DFT results

| Formula | System | Method | Remark | Arrhenius activation energy of the reaction from the adsorbed state (250 °C) [eV] | Log10 of the rate constant of the reaction from the adsorbed state in s⁻¹ (250 °C) | Log10 of the reverse rate constant in s⁻¹ (250 °C) | Log10 of the reaction probability per collision (250 °C) |
|---|---|---|---|---|---|---|---|
| bare TiN(100) | reaction C8H11O2Si* + H2 → C8H12O2Si + H* at a full inhibitor layer of trimethoxy(phenyl)silane (bound by SiPh(OMe)3 → SiC8H11O2* + CH3O*; 1.1 per nm²), 1.78 nm² cell, gas at 10 Pa | transition-state theory on rev-vdW-DF2//r2SCAN+rVV10 | r2SCAN+rVV10 missed its lab check on layers' densities and losses; its electronic state is in doubt; other bonds change too | 2.12 | -9.3 | 6.2 | -23.6 |